Calculated properties

According to DFT-r2SCAN, orthorhombic LiO5SiTa (space group Pnma) has a compression modulus of 123 GPa.
According to DFT-r2SCAN, monoclinic EuO4Sb (space group P21/c) has a compression modulus of 153 GPa.
According to DFT-r2SCAN, orthorhombic Cu6Ga6Hf (space group Immm) has a compression modulus of 133 GPa.
At the DFT-r2SCAN level, tetragonal CuGa4NbTiZn (space group P4/mmm) shows a compression modulus of 133 GPa.
According to r²SCAN+D4, trigonal S6Sc2Ta (space group P-31m) has a compression modulus of 39 GPa.
At the DFT-r2SCAN level, tetragonal SiVZr (space group P4/nmm) shows a compression modulus of 155 GPa.
At the DFT-r2SCAN level, monoclinic In8MgSc7Te16 (space group C2/m) shows a compression modulus of 36 GPa.
At the DFT-r2SCAN level, Li2B5C2N3 (space group C2221) shows a compression modulus of 128 GPa.